{"formula": "Bi₄Sb₂Te₄S₅", "case": "two-dimensional (2D) nanosheet", "xc": "LAK", "remark": "doubtful: it includes the strain energy of another functional's geometry", "alloy formation energy referenced to the corresponding Bi₄Sb₂Te₉ and Bi₄Sb₂S₉ sheets [meV per atom]": 37.69}